Simulation summary

beta-Ga2O3 (C2/m), Os on Ga's site, charge +1, spin 1, on the Ga site with 6 O at a mean 2.00 Å, about Cs symmetry, nucleus: Ga with 4 O at 1.82 to 1.90 Å, 3.36 Å from the atom with the most spin
functional: r2SCAN on HSE06 geometries
remark: the isotropic part lacks core polarization; in a test radical the isotropic part was over 25% off the all-electron value
A_iso(⁶⁹Ga): 28.1 MHz
b(⁶⁹Ga) (axial hf term, A∥ = a + 2b): 1.88 MHz

wurtzite GaN (P63mc), Mn on Ga's site next to interstitial H, charge 0, spin 5/2, about C3v symmetry, nucleus: Ga with 4 N at 1.93 to 2.00 Å, 2.73 Å from the atom with the most spin, mean of 3 alike
functional: HSE
remark: the isotropic part lacks core polarization
A_iso(⁶⁹Ga): 1.35 MHz
b(⁶⁹Ga) (axial hf term, A∥ = a + 2b): 0.61 MHz

zincblende GaAs, substitutional manganese impurity at the gallium site, charge 0, spin 2, about C3v symmetry, nucleus: Ga with 4 As at 2.44 to 2.46 Å, 4.01 Å from the atom with the most spin, mean of 3 alike
functional: HSE
remark: the isotropic part lacks core polarization
A_iso(⁶⁹Ga): 21.1 MHz
b(⁶⁹Ga) (axial hf term, A∥ = a + 2b): 0.62 MHz